formula  symmetry  functional  volume [Å³ per atom]
Zr7B3  R-3m  r2SCAN  17.5
tantalum telluride (Ta3Te5)  No. 11  r2SCAN+rVV10  29.0
niobium cobalt arsenide (NbCoAs)  No. 62  r2SCAN  13.9
iron aluminum germanide (FeAl2Ge)  No. 33  r2SCAN  14.5
Rh2SiSe5  P2/m  r2SCAN+rVV10  20.9
sodium copper titanium telluride (NaCu2TiTe3)  No. 160  r2SCAN  23.8
Au2Ga2SiO4  P1  r2SCAN  14.2
K2Fe5Ge6O19(OH)3  P3  r2SCAN+U  10.2
CuMg2NiO4  Imma  r2SCAN+U  9.4
strontium lanthanum gallium sulfide (Sr2LaGaS5)  No. 68  r2SCAN  24.3
lithium iron cobalt arsenide (Li5Fe4Co2As6)  No. 3  r2SCAN  16.2
LaMgCo2  Pmma  r2SCAN  19.9